Simulation summary

r²SCAN run on Ru3BaO6 in Cmcm (remark: the magnetic order is undecided) finished: net magnetic moment μ = 0.00 μB/atom
r²SCAN run on Ta16TiZr3N24(001) surface in C2/m finished: surface energy σ = 2.32 J m⁻²
r²SCAN run on K2Ge2TaNbO10 in Pna21 finished: net magnetic moment μ = 0.00 μB/atom
r²SCAN run on NiPrGe in Pnma finished: modulus of rigidity (G) = 38 GPa, Young's modulus = 97 GPa
r²SCAN run on MgHf3CN3 in Pm-3m finished: minimum plasma frequency over polarization directions = 4.89 eV, principal plasma energy ratio ħω_p,mid/ħω_p,max = 1, solar absorptivity of a planar surface = 56 %, luminous transmittance in daylight (10 nm film) = 75 %, plasmonic FOM (−Re ε/Im ε) at 633 nm = 0.00, reflectivity at 633 nm = 19 %
r²SCAN+U run on NiRb3O3 in P21/c (remark: the magnetic order is undecided) finished: largest local moment = 1.84 Bohr magnetons, magnetization = 0.00 T, energy of the lowest non-ferromagnetic order relative to the ferromagnetic state = -1 meV per magnetic atom
r²SCAN run on HgSrNaKSbAs in Pmc21 finished: calculated density = 5.14 g/cm³, energy relative to competing phases = 1 meV atom⁻¹, E_coh = 2.37 eV/atom
HSE06+D3 run on BHSe in P63mc finished: net magnetic moment μ = 0.00 μB/atom
HSE run on rhombohedral MoLu6O12, temperature: 300 finished: lattice thermal conductivity along the c axis at 300 K (BTE, HSE06) = 3.12 W/mK
r²SCAN run on WVTa2Se6 in P6322 (remark: the magnetic order is undecided) finished: largest local moment = 2.36 Bohr magnetons, magnetization = 0.00 T, energy of the lowest non-ferromagnetic order relative to the ferromagnetic state = -1 meV per magnetic atom
r²SCAN run on Mo2SnO8 in P213 finished: calculated density = 3.91 g/cm³, energy relative to competing phases = 32 meV atom⁻¹, E_coh = 5.37 eV/atom
Boltzmann equation in r²SCAN run on VPdB5P6O26 in P2, temperature: 300 finished: mean κ_lat at T = 300 K obtained by solving the phonon Boltzmann equation with r2SCAN force constants = 11.55 W/mK, lowest directional κL at 300 K (r2SCAN) = 4.01 W/mK, ratio of the largest to the smallest principal lattice thermal conductivity at 300 K calculated with r2SCAN = 4, mean phonon Γ/ω (r2SCAN, 300 K) = 0.9 %, coherence fraction κC/(κP + κC) at 300 K from r2SCAN BTE calculations = 5.46 %
time-dependent LDA run on Re8OsPt in Pm finished: main peak position of the TDDFT energy-loss function = 29.2 eV
r²SCAN, with HSE06's ε∞ run on Gd2WO6 in P212121 finished: max. k_t² = 0.2 %, maximum piezoelectric voltage constant g33 = 13.4 mV m/N, largest ratio of the squared effective piezoelectric coefficient e31,f to the absolute permittivity = 2.8 GPa, k²_max (thickness-shear mode) = 1.6 %
r²SCAN+U run on Be4Cu2SiO8 in P42/mcm finished: largest local moment = 0.66 Bohr magnetons, magnetization = 0.00 T, energy of the lowest non-ferromagnetic order relative to the ferromagnetic state = -3 meV per magnetic atom
r²SCAN run on Al2CuRh in Fm-3m finished: enthalpy of formation = -0.67 eV/atom